monoclinic hafnium oxide (P2$_{1}$/c, #14), H$_{\mathrm{O}}$, threefold-coordinated O site, charge state -1, H displaced off-site on relaxation
functional: HSE06
remark: rough, as an atom is too loosely held to be harmonic
stretching force constant between H and Hf (the nearest Hf among the neighbors of H and of its starting site): 3.1 eV/Å²
stretching force constant between H and Hf (the 2nd nearest Hf among the neighbors of H and of its starting site): 0.7 eV/Å²
stretching force constant between H and Hf (the 3rd nearest Hf among the neighbors of H and of its starting site): 0.5 eV/Å²
stretching force constant between H and O (the nearest O among the neighbors of H and of its starting site): 1.7 eV/Å²
stretching force constant between H and O (the 2nd nearest O among the neighbors of H and of its starting site): 1.2 eV/Å²
stretching force constant between H and O (the 3rd nearest O among the neighbors of H and of its starting site): 1.4 eV/Å²